Calculated properties

Calculations on GeIr2O6 [P2/c] with r2SCAN yield a ΔHf of -1.23 eV atom⁻¹.

Calculations on NaCu2Mg2CrV4O16 [C2/m] with r2SCAN yield a ΔHf of -2.29 eV atom⁻¹.

With r2SCAN, we obtain for SiVZr₂ [P4/nmm] a ΔHf of -0.57 eV atom⁻¹.

Calculations on Sc₂Se₅Sn [C2/m] with r²SCAN+rVV10 yield a ΔHf of -1.35 eV atom⁻¹.

With r2SCAN, we obtain for CaNi₃Se₄ [Pmma] a ΔHf of -0.79 eV atom⁻¹.

Calculations on La₂NiS₅Zn [Pnma] with r²SCAN+rVV10 yield a ΔHf of -1.68 eV atom⁻¹.

Calculations on AgFeO₄Se [P1̄] with r²SCAN+U+rVV10 yield a ΔHf of -0.98 eV atom⁻¹.

Calculations on calcium zirconium borate [R3̄] with r2SCAN yield a ΔHf of -3.17 eV atom⁻¹.

Calculations on BaCrMnO₆ [Pc] with r²SCAN+U yield a ΔHf of -2.25 eV atom⁻¹.

Calculations on B2 cesium bromide with r2SCAN yield a ΔHf of -2.03 eV atom⁻¹. In experiments on it, the formation enthalpy is -395 kJ/mol, or -2.05 eV/atom (298 K).

With r2SCAN, we obtain for I₆Sr₂Zn [Pc] a ΔHf of -1.47 eV atom⁻¹.

Calculations on Cr2SnTe5 [P63/mmc] with r²SCAN+rVV10 yield a ΔHf of -0.21 eV atom⁻¹.